DFT results

| compound | space group | method | result |
|---|---|---|---|
| Mg3Au4Ga2 | C2/m | DFT (r2SCAN) | Au 5d orbital occupancy per atom 9.7; barycentre of the filled part of the Au 5d band referenced to the Fermi energy -5.26 eV; Ga 4s orbital occupancy per atom 1.4; barycentre of the filled part of the Ga 4s band referenced to the Fermi energy -6.55 eV; Ga 4p orbital occupancy per atom 2.6; barycentre of the filled part of the Ga 4p band referenced to the Fermi energy -3.62 eV |
| C15H10Cl2N4O2 | P-1 | r²SCAN+rVV10 | N 2p orbital occupancy per atom 3.5; occupied N 2p band center relative to the valence band maximum -4.23 eV; Cl 3p orbital occupancy per atom 5.1; occupied Cl 3p band center relative to the valence band maximum -3.61 eV |
| TlNpWO6 | Cm | r²SCAN+U | Tl 6s orbital occupancy per atom 1.9; occupied Tl 6s band center relative to the valence band maximum -3.79 eV; Tl 6p orbital occupancy per atom 0.4; occupied Tl 6p band center relative to the valence band maximum -3.11 eV; Np 6d orbital occupancy per atom 1.5; occupied Np 6d band center relative to the valence band maximum -4.18 eV |
| C10H12N2O5 | P21 | r²SCAN+rVV10 | C 2p orbital occupancy per atom 2.5; occupied C 2p band center relative to the valence band maximum -5.25 eV; H 1s orbital occupancy per atom 0.6; occupied H 1s band center relative to the valence band maximum -5.25 eV; O 2p orbital occupancy per atom 4.6; occupied O 2p band center relative to the valence band maximum -3.46 eV |
| Cs2TlLaBr6 | P21/c | r²SCAN+rVV10 | Cs 5p orbital occupancy per atom 6.0; occupied Cs 5p band center relative to the valence band maximum -6.94 eV; Tl 6s orbital occupancy per atom 1.9; occupied Tl 6s band center relative to the valence band maximum -3.23 eV; Tl 6p orbital occupancy per atom 0.8; La 5d orbital occupancy per atom 1.6 |
| Ba3Ag2Sn2 | C2/m | DFT (r2SCAN) | Sn 5p orbital occupancy per atom 3.7; barycentre of the filled part of the Sn 5p band referenced to the Fermi energy -1.30 eV |
| SrCu3Au2 | P6/mmm | DFT (r2SCAN) | Cu 3d orbital occupancy per atom 9.8; barycentre of the filled part of the Cu 3d band referenced to the Fermi energy -2.73 eV; Au 5d orbital occupancy per atom 9.8; barycentre of the filled part of the Au 5d band referenced to the Fermi energy -5.06 eV |
| Fe2Co2NiIrAl2 | P-4m2 | DFT (r2SCAN) | Ir 5d orbital occupancy per atom 8.2; barycentre of the filled part of the Ir 5d band referenced to the Fermi energy -3.80 eV; Al 3p orbital occupancy per atom 2.7; barycentre of the filled part of the Al 3p band referenced to the Fermi energy -4.34 eV |
| Na5GaGe2 | P21/m | DFT (r2SCAN) | Ga 4s orbital occupancy per atom 1.2; occupied Ga 4s band center relative to the valence band maximum -6.52 eV; Ga 4p orbital occupancy per atom 2.3; occupied Ga 4p band center relative to the valence band maximum -2.74 eV; Ge 4s orbital occupancy per atom 1.5; occupied Ge 4s band center relative to the valence band maximum -7.59 eV |
| YRh4Ga3 | R-3m | DFT (r2SCAN) | Ga 4p orbital occupancy per atom 2.1; barycentre of the filled part of the Ga 4p band referenced to the Fermi energy -4.00 eV |
| Cu3CrTe2S2 | Cmm2 | DFT (r2SCAN) | Cu 3d orbital occupancy per atom 9.7; barycentre of the filled part of the Cu 3d band referenced to the Fermi energy -2.70 eV; Cr 3d orbital occupancy per atom 5.1; barycentre of the filled part of the Cr 3d band referenced to the Fermi energy -2.53 eV; Te 5s orbital occupancy per atom 1.8; barycentre of the filled part of the Te 5s band referenced to the Fermi energy -11.52 eV |
| In2BiTe | Cmcm | r²SCAN+rVV10 | In 5s orbital occupancy per atom 1.3; barycentre of the filled part of the In 5s band referenced to the Fermi energy -5.03 eV; In 5p orbital occupancy per atom 1.6; Bi 6s orbital occupancy per atom 1.7; barycentre of the filled part of the Bi 6s band referenced to the Fermi energy -10.85 eV; Bi 6p orbital occupancy per atom 3.3 |
| CaMn2Ga9 | P6/mmm | DFT (r2SCAN) | Mn 3d orbital occupancy per atom 5.9; barycentre of the filled part of the Mn 3d band referenced to the Fermi energy -2.10 eV; Ga 4s orbital occupancy per atom 1.1; barycentre of the filled part of the Ga 4s band referenced to the Fermi energy -6.06 eV; Ga 4p orbital occupancy per atom 2.1; barycentre of the filled part of the Ga 4p band referenced to the Fermi energy -3.58 eV |
| Ag2Cu(NO3)4 | P-1 | DFT (r2SCAN) | O 2p orbital occupancy per atom 4.5; occupied O 2p band center relative to the valence band maximum -4.33 eV |
| CuNb2O6 | C2 | r²SCAN+U | Cu 3d orbital occupancy per atom 9.1; occupied Cu 3d band center relative to the valence band maximum -3.63 eV; Nb 4d orbital occupancy per atom 2.5; occupied Nb 4d band center relative to the valence band maximum -4.24 eV; O 2p orbital occupancy per atom 4.9; occupied O 2p band center relative to the valence band maximum -3.04 eV |
| CuWO4 | P-1 | r²SCAN+U | Cu 3d orbital occupancy per atom 9.2; occupied Cu 3d band center relative to the valence band maximum -3.16 eV; W 5d orbital occupancy per atom 3.0; occupied W 5d band center relative to the valence band maximum -4.14 eV; O 2p orbital occupancy per atom 4.9; occupied O 2p band center relative to the valence band maximum -2.72 eV |